compound, symmetry, functional, Debye temperature from elastic constants [K]
ordered CGe₃.₅Si₁.₅, #156, DFT-PBEsol, 406.0